1. Br3InSn in R3c, No. 161, (11-20) surface, film thickness 15.9 Å: GGA-PBEsol surface energy 0.11 J/m2
2. ordered Ga0.5Al0.5As0.5Sb0.5 in Cm, No. 8, (010) surface, film thickness 13.3 Å: HSE03 (remark: doubtful: it includes the strain energy of another functional's geometry) surface energy 0.43 J/m2
3. Mg2N2Zn in I4/mmm, No. 139, (110) surface, film thickness 13.3 Å: LDA surface energy 0.83 J/m2
4. CaY3 in P-6m2, (11-20) surface, 3.6 Å film: GGA-PBEsol (remark: doubtful: the cells may differ in a second way, such as a distortion that only some of them made, so their differences needn't come from the stated change) surface energy 1.02 J/m2